Calculated properties

Task: estimate the r²SCAN+rVV10 result for adsorbed PH₃ on CH₃-terminated amorphous SiO₂, with 4.1 CH₃ per nm² bonded to surface Si (not dissociated, surface concentration 0.69E14 cm-2) (remark: one small patch, and a learned potential made the glass).
Answer: net Bader charge on the adsorbate 0.02 e and vacuum level shift on adsorption 0.01 eV

Q: What does r2SCAN give for interstitial O in amorphous In-Ga oxide (In:Ga = 2:1) (at a site where it rests at charge 0 as a peroxide ion, with O bonded to Ga at 1.98 Å, In at 2.30 Å, In at 2.32 Å, and O bonded to Ga at 2.13 Å, In at 2.13 Å, Fermi level at the conduction band minimum, against ½O2) (remark: a learned potential made the glass; not checked against measurements, and a related check on crystals missed; a single hole may be bound too weakly; one site in one model)?
A: The formation energy (charge -1) is 0.62 eV.

Q: What does RPBE ΔSCF on r²SCAN+rVV10 geometries give for a Cl atom (bonded to 3 Ru of the surface) of the adsorbed product of the step TaCl5 → TaCl4* + Cl* on bare Ru(0001) surface (adsorption density 0.99 nm⁻²) (remark: its lab check passed, but had no case like this; the product may have lower forms)?
A: The core-level Cl 2p3/2 binding energy (from the Fermi level, calibrated to one measured line) is 198.90 eV.

Task: estimate the RPBE//rev-vdW-DF2 result for Cl adatom on Rh(211) precovered with 23.4 Si atoms per nm² (surface cell area 1.07 nm²) (remark: the same calculation in rev-vdW-DF2 missed its lab check on clean surfaces; the surface itself rearranges; the layer rearranges into a lower form than its reference; an adsorbed state may be short-lived; the layer has a lower arrangement that the search missed).
Answer: adsorption energy (negative if bound) -2.97 eV and change in adsorption energy from the clean surface (positive if weaker) 0.43 eV